Crystal; Symmetry; Case; Method; Remark; Result; measured
trigonal magnesium scandium oxide Mg3Sc9O2; P-3m1, trigonal; Cd at the Mg position (site 2 of 2), site fraction 1/6; BEEF-vdW; doubtful: it includes the strain energy of another functional's geometry; energy of substitution -0.60 eV; -
cubic ytterbium boride YbB12 (001) surface; Fm-3m, cubic; 3.7 Å slab; DFT-r2SCAN; doubtful; workfunction 6.01 eV; YbB12 (phase not stated): work function = 4.2 eV (compact sample, effective value at 1900 K, thermionic emission)
cubic intermetallic Ni2InSn3; Pn-3m, cubic; -; DFT-HSE06; doubtful; ΔE_mix vs. Fm-3m NiSn2 and Fm-3m NiIn2 -37.98 meV atom⁻¹; -
orthorhombic In5GaP4Sb2; C222, orthorhombic; neutral In monovacancy (site 1 of 3), pure-element reservoirs, 24-atom supercell; DFT (LDA); doubtful: it includes the strain energy of another functional's geometry; defect formation energy 2.63 eV; -
cubic intermetallic HfVMn4; F-43m, cubic; Ta at the Hf position, site fraction 1/4; TM; -; "electronic density of states near the Fermi level (within about 0.4 eV) 1.345 states/eV per atom; spin polarisation in the vicinity of the Fermi level 11.56 %"; -
orthorhombic intermetallic BaPd2Al; Pmmn, orthorhombic; -; SevenNet-l3i5 (machine-learned potential); -; formation energy per atom -0.73 eV atom⁻¹; -
trigonal silver manganese selenide AgMnSe2; P-3m1, trigonal; -; HSE12; -; net magnetic moment μ 1.00 μB per atom; -
TaN; P-62m; -; r2SCAN+SOC; -; electronic density of states near the Fermi level (within about 0.4 eV) 0.100 states/eV per atom; -
MgCd3Te4; P-43m; Cu substituting for Cd, 1 in 12; DFT-HSE06; doubtful; "total spin magnetic moment of the cell 1 μ_B; largest local spin magnetic moment μ_spin 0.211 μ_B"; -
monoclinic barium tin sulfide BaSn3S4; Pm, monoclinic; In at the Sn position (site 3 of 3), site fraction 1/12; DFT-r2SCAN; -; "lattice parameter a 4.575 Å; lattice constant b 4.067 Å; unit-cell edge length c 11.59 Å; avg. dopant–NN distance (3 neighbors) 2.614 Å; volume change per atom -0.409 %"; -
monoclinic Ti4C2SnPb; P2/m, monoclinic; -; DFT-PBEsol; -; "polycrystalline P-wave velocity 5.417 km s⁻¹; speed of sound (shear waves, polycrystal) 2.955 km s⁻¹; Debye temperature from elastic constants 397.6 K"; -
hexagonal intermetallic Pd5AuIn3; P63/mcm, hexagonal; -; TM; -; electronic density of states near the Fermi level (within about 0.4 eV) 0.367 states/eV per atom; -
orthorhombic intermetallic Mg5ZnGa6 (001) surface; Immm, orthorhombic; 12.7 Å slab; DFT-r2SCAN; doubtful; workfunction 3.83 eV; -
monoclinic intermetallic BaSrCa2Pt; P2/m, monoclinic; La at the Ca position, site fraction 1/12; DFT-r2SCAN; -; "lattice parameter a 5.772 Å; lattice constant b 5.810 Å; unit-cell edge length c 6.051 Å; avg. dopant–NN distance (2 neighbors) 2.833 Å; volume change per atom 0.543 %"; -
orthorhombic intermetallic Fe5Ga3; Cmmm, orthorhombic; neutral Fe monovacancy (site 1 of 3), simulation box of 32 atoms; DFT-r2SCAN; -; "electronic density of states near the Fermi level (within about 0.4 eV) 0.496 states/eV per atom; spin polarisation in the vicinity of the Fermi level -34.22 %; total spin magnetic moment of the cell 49.09 μ_B; largest local spin magnetic moment μ_spin 2.811 μ_B"; -
orthorhombic intermetallic V3Ru (001) surface; Cmcm, orthorhombic; 8.4 Å slab; DFT-HSE06; -; workfunction 4.71 eV; -